Calculated properties

1. osmium (space group No. 194), vacancy-mediated migration of bismuth, on Os's site, paired with a vacancy of Os: RPBE on r2SCAN geometries (remark: not checked against measurements) in-plane migration barrier, (001) plane 3.30 eV, upper bound on the migration barrier for three-dimensional diffusion 3.44 eV, highest transition-state energy among the impurity hops, referenced to the ground-state impurity–vacancy complex 0.80 eV, solute–vacancy binding enthalpy at 0 K (positive when the pair is bound) 1.24 eV
2. magnesia (space group No. 225), carbon–vacancy pair moving on the oxygen sublattice, path: the lowest for long-range travel, charge -2: PBEsol (remark: not checked against measurements) activation barrier for hopping 4.18 eV
3. IrAl (space group No. 221), vacancy-mediated migration of palladium, on Ir's site, paired with a vacancy of Ir: r²SCAN (remark: not checked against measurements; the ideal crystal is unstable in this method; an upper bound; activation energies built on it missed their lab check) migration barrier in all three dimensions 4.85 eV, highest transition-state energy among the impurity hops, referenced to the ground-state impurity–vacancy complex 2.91 eV
4. tantalum mononitride (space group No. 187), magnesium interstitial migration: RPBE on r2SCAN geometries (remark: not checked against measurements) in-plane migration barrier, (001) plane 2.60 eV, upper bound on the migration barrier for three-dimensional diffusion 4.26 eV, dissolution energy of Mg at the rate-limiting saddle point (reference: bulk magnesium) 12.55 eV
5. diffusion of the pair of substitutional Ag and a vacancy on Si sites along the (211) twin boundary in C11b MoSi2: RPBE (remark: not checked against measurements) diffusion barrier along [12̄0] 2.18 eV, diffusion barrier along [215̄] 2.18 eV, minimum migration barrier over directions, relative to the bulk value 1.40 eV
6. iridium dioxide (space group No. 136), beryllium interstitial migration: PBEsol on r2SCAN geometries (remark: not checked against measurements) diffusion barrier along [001] 0.93 eV, migration barrier in all three dimensions 2.27 eV, dissolution energy of Be at the rate-limiting saddle point (reference: bulk beryllium) -0.60 eV
7. trinickel silicide (space group No. 221), vacancy-mediated migration of rhodium, on Ni's site, paired with a vacancy of Ni: r²SCAN (remark: not checked against measurements; an upper bound; activation energies built on it missed their lab check) migration barrier in all three dimensions 1.16 eV, highest transition-state energy among the impurity hops, referenced to the ground-state impurity–vacancy complex 1.13 eV
8. IrSi (space group Pnma), K migration by the vacancy mechanism, on Si's site, paired with a vacancy of Si, axes b < a < c: PBEsol on r2SCAN geometries (remark: not checked against measurements; the whole cell distorts, so it may depend on the cell's size; an upper bound; activation energies built on it missed their lab check) diffusion barrier along [010] 2.57 eV, upper bound on the migration barrier for three-dimensional diffusion 3.30 eV, highest transition-state energy among the impurity hops, referenced to the ground-state impurity–vacancy complex 1.07 eV
9. tungsten semicarbide (space group No. 162), chromium interstitial migration: PBEsol on r2SCAN geometries (remark: not checked against measurements) in-plane migration barrier, (001) plane 1.17 eV, migration barrier in all three dimensions 1.85 eV, dissolution energy of Cr at the rate-limiting saddle point (reference: bulk chromium) 5.22 eV
10. diffusion of the pair of substitutional Si and a vacancy on Al sites along the coincidence interface of Al3Sc(111) with O-terminated α-quartz SiO2(0001), matched at 3:4 surface cells, rotated by 30°, SiO2 strained by 1.7% and 1.7%: r²SCAN (remark: this method missed its lab check; an idealized interface; a lower structure may exist) diffusion barrier along [101̄] 2.18 eV, diffusion barrier along [1̄21̄] 2.18 eV, minimum migration barrier over directions, relative to the bulk value 1.01 eV, migration barrier in the easiest direction minus the bulk's, plus the segregation energy -1.13 eV
11. Ni₂Al₃ (space group No. 164), vacancy-mediated migration of ruthenium, on Ni's site, paired with a vacancy of Ni: PBEsol on r2SCAN geometries (remark: not checked against measurements; the whole cell distorts, so it may depend on the cell's size; activation energies built on it missed their lab check) in-plane migration barrier, (001) plane 2.62 eV, upper bound on the migration barrier for three-dimensional diffusion 2.67 eV, highest transition-state energy among the impurity hops, referenced to the ground-state impurity–vacancy complex 2.62 eV
12. Ru2Al3 (space group I4/mmm), V migration by the vacancy mechanism, on Ru's site, paired with a vacancy of Ru: optB86b-vdW on r2SCAN geometries (remark: not checked against measurements; an upper bound; activation energies built on it missed their lab check) in-plane migration barrier, (001) plane 3.16 eV, upper bound on the migration barrier for three-dimensional diffusion 6.24 eV, highest transition-state energy among the impurity hops, referenced to the ground-state impurity–vacancy complex 2.72 eV